DFT results

When a 2D form of GaSbSe3 is calculated with r²SCAN+SOC (remark: doubtful), the VBM depth below vacuum is 5.03 eV. When a 2D form of tungsten diselenide (WSe2) is calculated with PBEsol+SOC, the VBM depth below vacuum is 4.92 eV. When a 2D form of AsClInLu is calculated with PBE0@PBE (remark: doubtful), the VBM depth below vacuum is 5.59 eV. We ran GGA-PBEsol on a 2D form of CaH2O2 (in-plane strain: -3%, biaxial) and found that its VBM depth below vacuum is 4.62 eV. When a sheet of Sb4S3SeTe2 is calculated with GGA-PBEsol (remark: doubtful), the VBM depth below vacuum is 5.19 eV. We ran SCAN on a 2D form of BiS3Sb and found that its VBM depth below vacuum is 6.02 eV. We ran MS2 on a 2D form of ordered Sn0.5Ge0.5S2 and found that its VBM depth below vacuum is 6.84 eV. We ran LDA+SOC on a sheet of WMoSe4 and found that its VBM depth below vacuum is 5.35 eV. When a 2D form of S5SeW3 is calculated with TPSS (remark: doubtful), the VBM depth below vacuum is 5.47 eV. We ran PBE+D3(BJ) on a 2D form of IMgPZn (uniaxial ΔL/L_0 = +3% along the in-plane direction orthogonal to a shortest lattice vector) (remark: doubtful) and found that its VBM depth below vacuum is 3.22 eV. When a 2D form of manganese(II) iodide (MnI2) (same cell size and shape as MgI2) is calculated with HSE06, the VBM depth below vacuum is 6.42 eV. When a 2D form of SSeSn is calculated with GGA-PBEsol (remark: doubtful), the VBM depth below vacuum is 5.56 eV. We ran GGA-PBE on a 2D form of gallium(II) sulfide (GaS) (same cell size and shape as GaSe) and found that its VBM depth below vacuum is 6.03 eV. We ran LAK on a 2D form of lead selenide (PbSe) and found that its VBM depth below vacuum is 4.75 eV. We ran GGA-PBE on a sheet of HfZrSe4 (+1% biaxial strain in its plane) and found that its VBM depth below vacuum is 5.57 eV. When a 2D form of ordered InTe0.5Se0.375S0.125 (in-plane strain: +1.5%, biaxial) is calculated with GGA-PBEsol (remark: doubtful), the VBM depth below vacuum is 5.44 eV. We ran GGA-PBE on a 2D form of ordered InSe0.5S0.5 (remark: doubtful) and found that its VBM depth below vacuum is 6.25 eV. We ran PW91 on a 2D form of indium monotelluride (InTe) (in-plane strain: +1%, biaxial) and found that its VBM depth below vacuum is 5.43 eV. When a 2D form of MoSTe (+1% uniaxial strain along the shortest lattice vector) is calculated with PBEsol+D3(BJ) (remark: doubtful), the VBM depth below vacuum is 5.96 eV. When a 2D form of PtSSe (in-plane strain: +1.6%, biaxial) is calculated with rev-vdW-DF2 (remark: doubtful), the VBM depth below vacuum is 5.73 eV. When a 2D form of MoS6W2 is calculated with GGA-PBE, the VBM depth below vacuum is 5.76 eV. When a 2D form of SSe5Sn3 is calculated with RPBE (remark: doubtful), the VBM depth below vacuum is 5.93 eV. We ran rSCAN on a 2D form of ordered VTe1.5S0.5 (remark: doubtful: the result may have an error that comes from the set-up or the analysis) and found that its VBM depth below vacuum is 4.79 eV. We ran r²SCAN+rVV10 on a sheet of SnO2 (on the lattice of PtO2) and found that its VBM depth below vacuum is 9.02 eV. When a 2D form of SSeZr (in-plane strain: -1.6%, biaxial) is calculated with WC, the VBM depth below vacuum is 5.62 eV. We ran GGA-PBE on a sheet of Bi2ScIn3Sb2Te12 (-1.5% biaxial strain in its plane) (remark: doubtful) and found that its VBM depth below vacuum is 5.13 eV. We ran HSEsol on a 2D form of lead iodide (PbI2) and found that its VBM depth below vacuum is 7.12 eV. We ran HSE06 on a 2D form of HfSeTe and found that its VBM depth below vacuum is 4.79 eV. When a 2D form of Cl2InSe2Y (same cell size and shape as YInTe2Cl2) is calculated with HSE06@PBE (remark: doubtful), the VBM depth below vacuum is 7.25 eV. When a 2D form of Ga6S3Se2Te (ε_xx = +1.6%, other strain components zero, x ∥ shortest lattice vector) is calculated with GGA-PBEsol (remark: doubtful), the VBM depth below vacuum is 6.09 eV. We ran LAK on a 2D form of antimony telluride (Sb2Te3) and found that its VBM depth below vacuum is 4.90 eV. We ran LDA on a sheet of GeSb2Se2Te2 (-0.75% uniaxial strain along a shortest lattice vector) (remark: doubtful) and found that its VBM depth below vacuum is 6.07 eV.